DFT results

compound, space group, case, method, remark, result
Si (silicon), #227, "ordered substitutional alloy with Mg occupying 1/16 of the Si sites, neutral Si15Mg supercell, space group F-43m, (111)[11-2] shear, all other stress components relaxed", GGA-PBEsol, not checked against measurements; the functionals may not fail in the same way; earlier instabilities weren't tested; the crystal gives way abruptly, ideal shear strength τ_max (first peak of true stress vs. strain) 1.25 GPa; critical engineering shear strain at the stress peak 4.8 %
bixbyite In2O3, Ia-3, "Si on In's site next to interstitial O, charge +2, spin 1/2, on the In site with 6 O at a mean 2.19 Å, about C1 symmetry, nucleus: O with 1 Si at 1.77 Å and 2 In at 2.21 to 2.25 Å, 2.36 Å from the atom with the most spin", DD-PBE0 on HSE06 geometries, "the sign means little, as η is near 1", e²qQ/h for ¹⁷O -3.23 MHz
Ru (ruthenium), #194, "In solute–vacancy exchange jump into a neighboring Ru site, 2.7 Å hop along (1, 1, 0) in fractional coordinates", GGA-PBEsol, not checked against measurements, forward hop barrier 0.99 eV
vapor-phase AuCl(C2H4) splitting into neutral AuCl and C2H4 fragments, -, -, B2GP-PLYP-D3(BJ)//ωB97X-D3(BJ), not checked against measurements, BDE(0 K) 2.19 eV
protolytic equilibrium [MoCl(OH)3(H2O)2] ⇌ [MoCl(OH)4(H2O)]⁻ + H⁺ in aqueous medium, -, -, ωB97M-V/C-PCM//B3LYP-D4 with no outer waters and a literature proton hydration energy, the same calculation in ωB97M-V/SMD missed its lab check, acid dissociation constant (pKa) at 25 °C 5.0
bare β-Si3N4(0001), -, "reaction HfCl4 → HfCl3* + Cl* (dissociative adsorption), lateral cell area of 1.50 nm²", r²SCAN+rVV10, not checked against measurements; other bonds change too, energy change on going from the separated reactants to the product -5.79 eV
the aqueous cleavage of the Si-C bond of SiF3-CH3 (a cluster model of a low-k organosilicate) by OH⁻, -, "1 further explicit water, etchant at 1 mol/L, associative path", ωB97M-V/C-PCM//B3LYP-D4, "this method missed its lab check; the change with temperature is unreliable; with so few waters the separated reactants lie too high, so the etchant seems too reactive", log10 of the pseudo-first-order Eyring rate constant per bond in s⁻¹ at 80 °C and 1 mol/L etchant -9.1
amorphous HfO2 with 6.7×10¹⁴ OH/cm², -, "reaction C3H9OSi* + H2O → C3H10OSi + OH* at a full inhibitor layer of chlorotrimethylsilane (bound by SiMe3Cl + H* → SiC3H9* + HCl; 2.5 per nm²), surface cell area 1.19 nm², p = 10 Pa", transition-state theory on r²SCAN+rVV10, this method missed its lab check on layers' densities and losses; one patch of a glass that a learned potential made, "log10 of the net rate per site in s⁻¹ at 150 °C, for this reaction in the absence of competing ones -0.2; log10 of the net rate per site in s⁻¹ at 250 °C, for this reaction in the absence of competing ones 0.0; log10 of the net rate per site in s⁻¹ at 350 °C, for this reaction in the absence of competing ones 0.1; log10 of the net rate per site in s⁻¹ at 450 °C, for this reaction in the absence of competing ones 0.1"
corundum (alumina), -, "magnesium-vacancy pair (Mg_Al–V_Al), q = -1, S = 1/2, approximately C1 symmetry", DD-PBE0 on HSE06 geometries, the ground state is unsure, summed spin population Σρ(Al) -0.01 electrons; summed spin population Σρ(Mg) 0.00 electrons; summed spin population Σρ(O) 1.01 electrons
free-standing (100) film of 2 cation layers cut from body-centred tetragonal (P42/mnm) ZnO, -, "indexing cell: 5.5 × 5.5 × 3.3 Å, adsorbates: none", one-shot HSE06 on r²SCAN+rVV10 orbitals and geometries, not checked against measurements; the k-mesh can miss a band edge, mean ionization potential (IP) of the top and bottom surfaces 6.62 eV; average electron affinity (EA) of the top and bottom surfaces 3.40 eV; calculated E_gap (counting any surface states) 3.2 eV
GaAs (gallium arsenide), #216, (100) equi-biaxial tensile straining with free Poisson relaxation perpendicular to the plane, r²SCAN, -, change in volume when biaxially strained by 22% 8.6 %; change in volume when biaxially strained by 22.5% 7.4 %; change in volume when biaxially strained by 23% 1.8 %
amorphous In-Ga-Zn oxide (In:Ga:Zn = 1:4:1), -, "Zn atom (bonded to 4 O; 2.91 Å from the defect) at an O vacancy holding one H (charge -1; as H on metal; the missing O was bonded to 1 In and 2 Ga; nearest metals Ga at 1.5 Å, In at 1.6 Å, Ga at 2.3 Å, Ga at 3.3 Å and Zn at 3.6 Å)", HSE06 on r²SCAN geometries, "such values missed their lab check; a learned potential made the glass; metals trap two of the electrons, and in HSE06 such forms are almost never as stable as charge +1", QCC C_Q for Zn-67 -23.1 MHz
a free-standing (101) film of 4 cation layers cut from anatase (I41/amd) TiO2, -, "2×1 cell, with 2 HF taken up on each face per 39 Å² cell", one-shot HSE06 on r²SCAN+rVV10 orbitals and geometries, not checked against measurements; sensitive to the arrangement of H; one-shot gaps come out too wide in this compound; the k-mesh can miss a band edge, bulk-referenced electron affinity (average of the two surfaces) 4.49 eV
polar orthorhombic (Pca21) HfO2 with Y on 6.25% of the cation sites and F on 3.12% of the anion sites, -, "stress-free, one quasi-random Hf30Y2O62F2 cell, single domain, axis 1 the long one and 3 along the polarization as counted from fluorite", LDA, not checked against measurements, piezoelectric constant e33 -1.42 C/m²; piezoelectric constant e31 -1.21 C/m²; piezoelectric constant e32 -1.32 C/m²; piezoelectric constant e15 -0.16 C/m²; piezoelectric constant e24 0.68 C/m²
"AlN(10-10), with one OH on each top Al and one H on each top N, after adsorbing 6.5 HF per nm²", -, A = 0.93 nm² per surface cell, r²SCAN+rVV10, "a rebuilt layer, which a real surface needn't reach; the starting surface has a lower form", mean atoms-in-molecules (AIM) charge by Bader partitioning for added F with Al coordination number 1 -0.89 e; mean F-Al bond distance for added F coordinated to 1 Al 1.719 angstrom
reaction Rh(Me-amd)(CO)2* → Rh(CO)2* + Me-amd* on Al/Rh-terminated RhAl(110), -, "Me-amd: N,N'-dimethylacetamidinate", harmonic transition-state theory on rev-vdW-DF2, this method missed its lab check on barriers, "log10 of the forward rate constant in s⁻¹ at 200 °C 12.2; log10 of the forward rate constant in s⁻¹ at 300 °C 12.4; log10 of the forward rate constant in s⁻¹ at 400 °C 12.4; log₁₀(k_−1/s⁻¹), reverse step, per site with θ = 1 for each reacting adsorbate, T = 300 °C 5.3; log10 of the reactive sticking coefficient at 300 °C 0.0"
NiCl2 adsorbed on the Si-terminated NiSi2(111) surface, -, -, r²SCAN+rVV10//rev-vdW-DF2, the same calculation in rev-vdW-DF2 missed its lab check on binding energies, "ΔG of adsorption at 200 °C and a pressure of 10 Pa, harmonic adsorbate model -1.52 eV; ΔG of adsorption at 300 °C and a pressure of 10 Pa, harmonic adsorbate model -1.27 eV; ΔG of adsorption at 400 °C and a pressure of 10 Pa, harmonic adsorbate model -1.02 eV"
monoclinic P21/c Hf0.5Zr0.5O2 with 6.25% cation-site Sr doping and 3.12% of O sites vacant for charge compensation, -, "film constrained in plane to the (111) net of the polar phase, biaxially strained by +2%, own lowest-energy orientation, alloy modeled by one Hf15Zr15Sr2O62 SQS", GGA-PBEsol, not checked against measurements, "short lattice constant of the pseudocubic cell 4.970 angstrom; pseudocubic lattice parameter bpc, with apc ≤ bpc ≤ cpc 5.147 angstrom; largest of the three pseudocubic cell lengths 5.332 angstrom"
precursor complex in the gas-phase ligand metathesis of MoCl5 with Zn(C2H5)2 giving Mo(C2H5)Cl4 and Zn(C2H5)Cl, -, doublet state, r²SCAN-D4//ωB97X-D3(BJ), not checked against measurements, enthalpy at 298 K with respect to the infinitely separated reactants -26.3 kJ mol⁻¹
O-site N in amorphous In-Zn mixed oxide ([In]:[Zn] = 5:1), -, "on a fourfold-coordinated O site with Zn (1.97, 2.01 Å) and In (2.16, 2.18 Å) neighbors in the defect-free host", r²SCAN, "a learned potential made the glass; not checked against measurements, and a related check on crystals missed; the RPA puts such levels lower in energy; one site in one model; in a larger cell the conduction band may take its electrons", transition level ε(+1/−1) measured down from the CBM 0.27 eV
process HF + SiH(OH)(SiH3)(SnH3) → SiF(OH)(SiH3)(SnH3) + H2 in the aqueous phase, -, "undissociated solutes at 1 mol L⁻¹ in pure water, no explicit solvent molecules", LC-ωPBE-D3(BJ)/SMD//B3LYP-D4, checked against only a few measurements; the continuum hydrates HF too weakly, free energy of reaction ΔGr (T = 25 °C) -102.0 kJ mol⁻¹
"methylated a-SiO2 representing SiOCH, with surface densities of 2.8 nm⁻² for Si-CH3 and 1.4 nm⁻² for OH", -, "reaction O-H* + HfCl4 → O-HfCl3* + HCl, slab cell with a surface area of 1.45 nm²", r²SCAN+rVV10, this method missed its lab check on barriers; one patch of a glass that a learned potential made; the slab may have a lower form, energy barrier with respect to the adsorbed state 0.69 eV; transition-state energy relative to the separated reactants -0.29 eV
gas-phase dissociative electron attachment e⁻ + SeCl(SMe) → SeCl + SMe⁻, -, -, r²SCAN-D4//ωB97X-D3(BJ), not checked against measurements, 0 K thermochemical threshold energy 0.76 eV
wurtzite-phase Al0.67Sc0.33N (0001) layer between two grounded Ti-terminated TiB2 (0001) contacts, -, "thickness 8 cation layers, zigzag-chain ordering of the minority cation, TiB2 in the AlB2 structure strained to the film's in-plane lattice, single domain, abrupt interfaces", self-consistent HSE06 on r²SCAN+rVV10 geometries, the same calculation in HSE06 missed its lab check; the electrode is strained by up to 6.8%; sensitive to spin; a hybrid is unreliable in the metal, φBn at the interface where P points from the electrode into the film 0.90 eV; electron Schottky barrier height with polarization pointing toward the interface 2.21 eV; Schottky barrier for holes ΦBp (P away from the contact) 3.44 eV; Φp (P pointing toward the interface) 2.13 eV
gaseous MoMeF5⁺, -, "doublet, rearranged, cation of: pentafluoro(methyl)molybdenum", ωB97X-D3(BJ), -, Hirshfeld charge on Mo 1.20 e; lowest net atomic charge on F from Hirshfeld population analysis -0.14 e; most positive Hirshfeld charge on a single F atom -0.06 e; Mo Hirshfeld spin population 0.79; lowest Hirshfeld spin population on a single F atom 0.01; highest Hirshfeld-partitioned spin population at a single F center 0.08
reaction RuO4* → RuO3* + O* on Al-terminated RuAl(100) precovered with 2.8 CH3CH(CH2)CH3 per nm², -, lateral cell area: 1.07 nm², harmonic transition-state theory on rev-vdW-DF2, "this method missed its lab check on clean surfaces' barriers; the surface itself rearranges; the layer rearranges into a higher form than its reference, and a lower one may exist; the barrier may be too high, as the path starts above the reactants' lowest state; no saddle, and the path may rise further; may be too fast, as any rise to the separated fragments isn't counted", log10 of the forward rate constant in s⁻¹ at 200 °C 6.1; log10 of the forward rate constant in s⁻¹ at 300 °C 7.4; log10 of the forward rate constant in s⁻¹ at 400 °C 8.3
dissociation of adsorbed SiBr3Cl into SiBr3* and Cl* on Si-terminated t-MoSi2(112) (tetragonal), -, -, optB88-vdW//rev-vdW-DF2, the same calculation in rev-vdW-DF2 missed its lab check, "activation energy from the adsorbed reactant 0.61 eV; Ea,app (from the gas-phase reactant) -0.03 eV"
clean NiSi(010) slab (Miller indices referred to the Pnma cell with b shortest), -, "surface Ni atom (bonded to H and 4 Si, and to Si of the adsorbate; 0.2 Å above the adsorbate-free surface's top heavy atom) beside intact adsorbed SiH3(NiPr2), surface coverage 0.89 nm⁻²", RPBE ΔSCF on r²SCAN+rVV10 geometries, "its lab check passed, but had no case like this; the thin slab distorts; the surface is metastable, as it has a lower form; its calibration, in a metal, may not carry over", "Ni 2p3/2 BE (vs. EF, one-point calibration to experiment) 853.78 eV"
"InGaZnO4 (amorphous, low density, 5.53 g/cm³)", -, "O atom (bonded to 1 In, 1 Ga and 1 Zn; 3.98 Å from the defect) at interstitial H (charge +1; as a hydroxyl; nearest metals In at 2.7 Å, In at 2.7 Å, Ga at 2.9 Å, In at 3.6 Å and Ga at 4.0 Å)", r²SCAN, such values missed their lab check; a learned potential made the glass, ¹⁷O C_Q 3.86 MHz; η (EFG) 0.62
a-InGaZnO (In:Ga:Zn = 10:1:1), -, "In atom (bonded to 4 O and 1 H; to 4 O without the defect; 2.28 Å from the defect) at interstitial H (charge -1; as H on metal; nearest metals In at 1.9 Å, In at 2.3 Å, In at 2.9 Å, Ga at 3.1 Å and Ga at 3.4 Å)", r²SCAN, "not checked against measurements; a learned potential made the glass; usually not the lowest form at this charge; without the cell's charged background, about 0.2 eV higher per unit of positive charge; with the core hole its sign may differ", initial-state In 1s binding energy relative to the average for indium in the defect-free film 0.20 eV; initial-state In 1s core-level binding energy shift relative to the same atom in the defect-free structure 0.10 eV
Ru replacing Ti at the (011) twin boundary in C54-phase TiSi2, -, "1 solute atom per 1.13 nm², axes chosen with a < b < c", GGA-PBEsol, not checked against measurements, "solute-induced change in the work of separation per solute atom in the Rice-Wang model, lowest-energy site on either fracture surface (negative = embrittling) -0.80 eV"
the reaction Co(Me-amd)* → Co(CH3NC(CH3)NCH2)* + H* on Co/Si-terminated CoSi(100), -, "Me-amd: N,N'-dimethylacetamidinate", rev-vdW-DF2, "the barrier may be too low, as DFT didn't follow the whole path", "breaking C-H bond distance at the TS 1.48 angstrom; absolute value of the transition-state imaginary frequency, frozen slab 773 1/cm; net Bader charge of the adsorbate at the transition state -0.86 e; ZPVE correction to the forward barrier height -0.13 eV"